Computed values

Within ωB97M-V//r2SCAN+rVV10, the reaction O-H* + APTES → O-Si(OEt)2(C3H8N)* + EtOH (APTES = (3-aminopropyl)triethoxysilane) on a-SiO2 (4.1 OH/nm²) (supercell area of 1.45 nm²) (remark: not checked against measurements; one patch of a glass that a learned potential made; the slab has a lower form) is found to have a ΔEr for forming the adsorbed products from the non-interacting reactants of -1.32 eV, a ΔE_rxn (separated reactants → separated products) of -1.05 eV, a reaction energy from the separated reactants to the separated products, with the surface annealed of -1.17 eV and an energy of desorption of the volatile product of 0.27 eV.
the elementary step N2H4* + Cl* → NH2NH* + HCl* on Mo(321) was studied in RPBE//rev-vdW-DF2 (remark: not checked against measurements), where its ΔEr (each adsorbed species calculated separately) equals 1.76 eV.